{"compound": "Si3H8* → SiH3SiH2SiH2* + H* on Si-terminated C54-TiSi2(111) with 5.9 I/nm² preadsorbed", "system": "simulation cell of 1.36 nm² in the surface plane", "method": "RPBE//rev-vdW-DF2", "remark": "the surface itself rearranges; an adsorbed state may be short-lived; the layer has a lower arrangement that the search missed; the layer rearranges into a higher form than its reference, and a lower one may exist", "reverse barrier referenced to the products adsorbed separately [eV]": 0.55}
{"compound": "SiH2Cl2(ads) → SiHCl2(ads) + H(ads) on Si-terminated Mo3Si(110), PF3-precovered at 3.7 nm⁻²", "system": "simulation cell of 1.35 nm² in the surface plane", "method": "RPBE//rev-vdW-DF2", "remark": "the layer rearranges into a higher form than its reference, and a lower one may exist", "reverse barrier referenced to the products adsorbed separately [eV]": 0.31, "Ea,app (from the gas-phase reactant) [eV]": 0.69, "change in transition-state energy from the clean surface, with both energies relative to the gas [eV]": 1.31}
{"compound": "the reaction H2* + I* → HI* + H* on Al-terminated Al3Ta(110) precovered with 6.5 I per nm²", "system": "1.4 nm² cell", "method": "rev-vdW-DF2", "remark": "this method missed its lab check on clean surfaces' barriers; the surface itself rearranges; the layer rearranges into a lower form than its reference; the layer has a lower arrangement that the search missed; the layer rearranges into a higher form than its reference, and a lower one may exist; only an estimate, as no saddle converged", "reverse barrier referenced to the products adsorbed separately [eV]": 1.11}
{"compound": "the reaction SiH2I2* → SiHI2* + H* on Ru/Si-terminated CsCl-type RuSi(110) precovered with 7.2 Cl per nm²", "system": "0.97 nm² cell", "method": "RPBE//rev-vdW-DF2", "remark": "the layer rearranges into a higher form than its reference, and a lower one may exist; the surface itself rearranges", "reverse barrier referenced to the products adsorbed separately [eV]": 0.90}
{"compound": "H2(ads) → 2 H(ads) on Al/Ir-terminated IrAl(110), I precoverage 4.9 nm⁻²", "system": "simulation cell of 1.02 nm² in the surface plane", "method": "r2SCAN+rVV10//rev-vdW-DF2", "remark": "the same calculation in rev-vdW-DF2 missed its lab check on clean surfaces' barriers", "reverse barrier referenced to the products adsorbed separately [eV]": 1.66, "Ea,app (from the gas-phase reactant) [eV]": 0.96}
{"compound": "surface step SiH2Cl2* → SiHCl2* + H* on the Ni termination of δ-Ni2Si(100) (cell axes b < a < c) covered beforehand with 2.9 PF3 per nm²", "system": "simulation cell of 1.05 nm² in the surface plane", "method": "r2SCAN+rVV10//rev-vdW-DF2", "remark": "the same calculation in rev-vdW-DF2 missed its lab check on clean surfaces' barriers; the layer rearranges into a higher form than its reference, and a lower one may exist", "reverse barrier referenced to the products adsorbed separately [eV]": 0.57, "Ea,app (from the gas-phase reactant) [eV]": -1.63, "change in transition-state energy from the clean surface, with both energies relative to the gas [eV]": 0.44}
{"compound": "the reaction H2* → 2 H* on Ir(211) precovered with 9.1 O per nm²", "system": "1.09 nm² cell", "method": "optB88-vdW//rev-vdW-DF2", "remark": "the same calculation in rev-vdW-DF2 missed its lab check on clean surfaces' barriers; the layer rearranges into a lower form than its reference; the layer has a lower arrangement that the search missed; the search may have missed a lower arrangement of the layer; the saddle is mainly another motion than the bond's breaking", "reverse barrier referenced to the products adsorbed separately [eV]": 0.74}
{"compound": "the reaction BH3* → BH2* + H* on Mo(321) precovered with 10.8 F per nm²", "system": "1.11 nm² cell", "method": "r2SCAN+rVV10//rev-vdW-DF2", "remark": "the same calculation in rev-vdW-DF2 missed its lab check on clean surfaces' barriers", "reverse barrier referenced to the products adsorbed separately [eV]": 0.21, "change in transition-state energy from the clean surface, with both energies relative to the gas [eV]": 1.48}
{"compound": "decomposition of SiH3CH3* to SiH2CH3* + H* over silicon-terminated tetragonal MoSi2(112) with preadsorbed iodine (5.6 atoms/nm²)", "system": "simulation cell of 1.24 nm² in the surface plane", "method": "rev-vdW-DF2", "remark": "this method missed its lab check on clean surfaces' barriers; the layer rearranges into a higher form than its reference, and a lower one may exist; the surface itself rearranges; the barrier may be far too high, as the path may not begin at the reactant's lowest pose; the search may have missed a lower arrangement of the layer", "reverse barrier referenced to the products adsorbed separately [eV]": 0.93}
{"compound": "the reaction AlH(CH3)2* → AlH(CH3)* + CH3* on Al/Ni-terminated NiAl(110) precovered with 3.0 (EtCp) per nm²", "system": "1.64 nm² cell", "method": "rev-vdW-DF2", "remark": "this method missed its lab check on clean surfaces' barriers; an adsorbed state may be short-lived; the saddle has no imaginary mode on a rigid slab", "reverse barrier referenced to the products adsorbed separately [eV]": 0.21}
{"compound": "dissociation of adsorbed SiH2Cl2 into SiH2Cl* and Cl* on the Ni/Si-terminated (111) surface of NiSi at an EtCp precoverage of 1.9 nm⁻²", "system": "simulation cell of 1.54 nm² in the surface plane", "method": "rev-vdW-DF2", "remark": "this method missed its lab check on clean surfaces' barriers; only an estimate, as no saddle converged", "reverse barrier referenced to the products adsorbed separately [eV]": 1.43}
{"compound": "reaction HCHO* → HCO* + H* on Ru(0001) precovered with 2.9 TMM per nm²", "system": "1.02 nm² cell, tmm: trimethylenemethane", "method": "optB88-vdW//rev-vdW-DF2", "remark": "the same calculation in rev-vdW-DF2 missed its lab check on clean surfaces' barriers; an adsorbed state may be short-lived", "reverse barrier referenced to the products adsorbed separately [eV]": 0.43}
{"compound": "HCN* → CH* + N* on Si-terminated tetragonal WSi2(112) with 14.5 preadsorbed Si atoms/nm²", "system": "simulation cell of 1.24 nm² in the surface plane", "method": "rev-vdW-DF2", "remark": "this method missed its lab check on clean surfaces' barriers; the surface itself rearranges; the search may have missed a lower arrangement of the layer", "reverse barrier referenced to the products adsorbed separately [eV]": 2.23, "Ea,app (from the gas-phase reactant) [eV]": -1.41, "change in transition-state energy from the clean surface, with both energies relative to the gas [eV]": -0.76}
{"compound": "reaction HCOOH* → HCO* + OH* on Rh(111) precovered with 1.9 (MeCp) per nm²", "system": "simulation cell of 1.57 nm² in the surface plane", "method": "RPBE//rev-vdW-DF2", "reverse barrier referenced to the products adsorbed separately [eV]": 0.42}
{"compound": "dissociation of adsorbed SiH2Cl2 into SiHCl2* and H* on the Co/Si-terminated (100) surface of CoSi at an EtCp precoverage of 1.9 nm⁻²", "system": "simulation cell of 1.56 nm² in the surface plane", "method": "rev-vdW-DF2", "remark": "this method missed its lab check on clean surfaces' barriers", "reverse barrier referenced to the products adsorbed separately [eV]": 0.05, "Ea,app (from the gas-phase reactant) [eV]": -1.54}
{"compound": "surface reaction SiH3Cl* → SiH2Cl* + H* over IrSi(011), Si-terminated, axes b < a < c, with a preadsorbed Cl density of 8.9 per nm²", "system": "simulation cell of 1.57 nm² in the surface plane", "method": "r2SCAN+rVV10//rev-vdW-DF2", "remark": "the same calculation in rev-vdW-DF2 missed its lab check on clean surfaces' barriers; the layer rearranges into a higher form than its reference, and a lower one may exist; the saddle has no imaginary mode on a rigid slab; DFT didn't follow the whole path", "reverse barrier referenced to the products adsorbed separately [eV]": 1.96}
{"compound": "the reaction SiH4* + Cl* → SiH3* + HCl* on Si-terminated TaSi2(10-12) precovered with 9.2 Cl per nm²", "system": "1.53 nm² cell", "method": "r2SCAN+rVV10//rev-vdW-DF2", "remark": "the same calculation in rev-vdW-DF2 missed its lab check on clean surfaces' barriers; the surface itself rearranges; the layer rearranges into a higher form than its reference, and a lower one may exist; the layer has a lower arrangement that the search missed; the barrier may be too high, as the path starts above the reactants' lowest state; may include a further rebuilding of the surface; the layer is metastable; only an estimate, as no saddle converged", "reverse barrier referenced to the products adsorbed separately [eV]": 2.93}
{"compound": "reaction Si2H6* → 2 SiH3* on Si-terminated PtSi(011) (axes b < a < c) precovered with 3.8 CH2CHCH2 per nm²", "system": "simulation cell of 1.58 nm² in the surface plane", "method": "RPBE//rev-vdW-DF2", "remark": "the barrier may be too high, as the path starts above the reactants' lowest state", "reverse barrier referenced to the products adsorbed separately [eV]": 2.39, "Ea,app (from the gas-phase reactant) [eV]": 2.00, "change in transition-state energy from the clean surface, with both energies relative to the gas [eV]": 1.05}
{"compound": "HCN(ads) → CH(ads) + N(ads) over N-precovered (12.1 per nm²) Al/Sc-terminated Al3Sc(111)", "system": "simulation cell of 1.16 nm² in the surface plane", "method": "optB88-vdW//rev-vdW-DF2", "remark": "the same calculation in rev-vdW-DF2 missed its lab check on clean surfaces' barriers; the surface itself rearranges; the layer rearranges into a higher form than its reference, and a lower one may exist; the layer rearranges into a lower form than its reference; the layer has a lower arrangement that the search missed; may include a further rebuilding of the surface", "reverse barrier referenced to the products adsorbed separately [eV]": 2.52}
{"compound": "transfer of one chlorine atom from CoCl2* to the surface, leaving CoCl*, on Al/Co-terminated CoAl(110) with Co preadsorbed at an areal density of 17.6 nm⁻²", "system": "simulation cell of 0.91 nm² in the surface plane", "method": "r2SCAN+rVV10//rev-vdW-DF2", "remark": "the same calculation in rev-vdW-DF2 missed its lab check on clean surfaces' barriers; the energy of spin polarization is rev-vdW-DF2's; an adsorbed state may be short-lived; the barrier may be too high, as the path starts above the reactants' lowest state; the slab's lower magnetic state isn't used; may be off by tenths of an eV, from the treatment of spin", "reverse barrier referenced to the products adsorbed separately [eV]": 0.58}
{"compound": "the reaction SiH2I2* → SiH2I* + I* on Si-terminated NbSi2(10-12) precovered with 3.9 N(CH3)2 per nm²", "system": "1.53 nm² cell", "method": "optB88-vdW//rev-vdW-DF2", "remark": "the same calculation in rev-vdW-DF2 missed its lab check on clean surfaces' barriers; the layer rearranges into a higher form than its reference, and a lower one may exist; only an estimate, as no saddle converged", "reverse barrier referenced to the products adsorbed separately [eV]": 1.61}
{"compound": "reaction CH3* → CH2* + H* on Si-terminated CoSi2(111) precovered with 5.4 CH3 per nm²", "system": "simulation cell of 1.12 nm² in the surface plane", "method": "rev-vdW-DF2", "remark": "this method missed its lab check on clean surfaces' barriers; the surface itself rearranges; counts from the reactant's rearranged layer", "reverse barrier referenced to the products adsorbed separately [eV]": 0.55, "change in transition-state energy from the clean surface, with both energies relative to the gas [eV]": 0.04}
{"compound": "SiH3CH3(ads) → SiH2CH3(ads) + H(ads) on Si-terminated NiSi2(111), CH3-precovered at 5.2 nm⁻²", "system": "simulation cell of 1.15 nm² in the surface plane", "method": "RPBE//rev-vdW-DF2", "reverse barrier referenced to the products adsorbed separately [eV]": 1.29, "Ea,app (from the gas-phase reactant) [eV]": 1.50, "change in transition-state energy from the clean surface, with both energies relative to the gas [eV]": 0.47}
{"compound": "the reaction Al(CH3)3* → Al(CH3)2* + CH3* on Al-terminated Al3Ti(110) precovered with 3.6 CH3CH(CH3)O per nm²", "system": "1.4 nm² cell", "method": "RPBE//rev-vdW-DF2", "remark": "the layer rearranges into a higher form than its reference, and a lower one may exist; an adsorbed state may be short-lived; the saddle has no imaginary mode on a rigid slab", "reverse barrier referenced to the products adsorbed separately [eV]": 1.16}
{"compound": "the reaction SiH2Cl2* → SiHCl2* + H* on Si-terminated MnP-type RhSi(011) (axes b < a < c) precovered with 8.8 Cl per nm²", "system": "1.58 nm² cell", "method": "optB88-vdW//rev-vdW-DF2", "remark": "the same calculation in rev-vdW-DF2 missed its lab check on clean surfaces' barriers; the layer rearranges into a higher form than its reference, and a lower one may exist; an adsorbed state may be short-lived", "reverse barrier referenced to the products adsorbed separately [eV]": 1.02}
{"compound": "the reaction AlH(CH3)2* → Al(CH3)2* + H* on Al-terminated RuAl(100) precovered with 1.9 PF3 per nm²", "system": "1.07 nm² cell", "method": "RPBE//rev-vdW-DF2", "reverse barrier referenced to the products adsorbed separately [eV]": 0.41, "Ea,app (from the gas-phase reactant) [eV]": -0.43, "change in transition-state energy from the clean surface, with both energies relative to the gas [eV]": -0.15}